formula  symmetry  case  functional  remark  E_surf [J/m²]
Ti4Ru5Ge(101) surface  P4/mmm, #123  9.0 Å film  DFT (PBEsol)  -  3.03
Sc3Ta2NbC6(010) surface  C2/m, #12  14.3 Å film  MS-PBEl  doubtful: it includes the strain energy of another functional's geometry  3.04
Au5CuSn6(11-20) surface  P-31m, #162  3.7 Å film  DFT (PBEsol)  -  0.63
K2Na2HgAs2(11-20) surface  R-3m, #166  10.6 Å film  PET-MAD-S 1.6 (machine-learned potential)  -  0.29
MgHf5Ir6(001) surface  Immm, #71  19.6 Å film  DFT (PBEsol)  -  2.20
Mg3RhCu2  P4/mmm  (110) surface, 8.9 Å film  HISS  doubtful: it includes the strain energy of another functional's geometry  1.34
Bi2SbTe(11-20) surface  R-3m, #166  13.8 Å film  PET-MAD-S 1.6 (machine-learned potential)  -  0.30
Zr3Ag5(110) surface  P4/mmm, #123  9.4 Å film  DFT (PBEsol)  -  1.41
In2Te(110) surface  C2/m, #12  8.2 Å film  DFT (PBEsol)  -  0.26
Ca2Zn3In(010) surface  Cm, #8  9.1 Å film  MACE-MPA-0 (machine-learned potential)  -  0.77
HfNH  F-43m  (110) surface, 5.2 Å film  sX-LDA  doubtful: it includes the strain energy of another functional's geometry  1.88
Cu2GeS3(010) surface  Imm2, #44  11.0 Å film  PET-OMat-S (machine-learned potential)  -  0.28
RuCuGa2(110) surface  P4/mmm, #123  4.4 Å film  WC  doubtful: it includes the strain energy of another functional's geometry  1.51
LaGa3  C2/m  (010) surface, 10.6 Å film  HSEsol  doubtful: it includes the strain energy of another functional's geometry  1.14
SrAgTeF  P4/nmm  (100) surface, 4.3 Å film  PET-MAD-S 1.6+D3(BJ) (machine-learned potential)  -  0.67
α-Mg2C3(001) surface  -  9.3 Å film  AM05  doubtful: it includes the strain energy of another functional's geometry  1.14
CaIrGaAl(001) surface  C2/m, #12  21.3 Å film  OFR2  doubtful: it includes the strain energy of another functional's geometry  1.16
BaPd2GeAs(100) surface  I4/mmm, #139  4.4 Å film  PET-OMAD-S (machine-learned potential)  -  0.94
Mg4Co(001) surface  C2/c, #15  15.6 Å film  DFT (PBEsol)  -  0.88
SrCu2As2(100) surface  P4/nmm, #129  10.6 Å film  DFT (PBEsol)  -  0.84
RuIr5(100) surface  Cmmm, #65  3.8 Å film  r2SCAN+SOC  doubtful: it includes the strain energy of another functional's geometry  3.14
Y2Cu2O5(010) surface  C2/m, #12  5.8 Å film  PET-OMat-S (machine-learned potential)  -  1.07
Mg3Y2Cu  P63/mmc  (10-10) surface, 15.2 Å film  r2SCAN+SOC  doubtful: it includes the strain energy of another functional's geometry  0.96
Mg2Cd2STe3  Cm  (010) surface, 6.7 Å film  DFT (r2SCAN)  -  0.37
VMo4Ge3(101) surface  I4/mcm, #140  6.5 Å film  PET-MAD-S 1.6 (machine-learned potential)  -  2.07
MnSe2O5(001) surface  C2/c, #15  5.1 Å film  DFT-LDA  doubtful: it includes the strain energy of another functional's geometry  0.37
InAl4PSb4  I-4  (100) surface, 4.8 Å film  WC  doubtful: it includes the strain energy of another functional's geometry  0.91
MgYSc(001) surface  P4/nmm, #129  13.8 Å film  DFT (r2SCAN)  -  1.27
La3AuAg3(010) surface  Imm2, #44  9.4 Å film  DFT (r2SCAN)  -  0.98
CaCu2GaGe(100) surface  Imm2, #44  12.0 Å film  DFT (r2SCAN)  -  1.10
Y2Pd4Sn(10-11) surface  R-3m, #166  3.9 Å film  DFT (PBEsol)  -  1.55
TaMo(100) surface  P4/nmm, #129  8.0 Å film  vdW-DF3-opt1  doubtful: it includes the strain energy of another functional's geometry  3.56